Computed values

Task: estimate the DFT (r2SCAN) result for Nb₄TaTi₃ [Immm, #71].
Answer: logarithmic derivative of the magnetic moment with respect to volume 3.72 and bulk modulus B 146 GPa

Q: What does DFT (r2SCAN) give for Ba4PtAs [I4/mcm]?
A: The logarithmic derivative of the magnetic moment with respect to volume is 0.54 and the bulk modulus B is 24.9 GPa.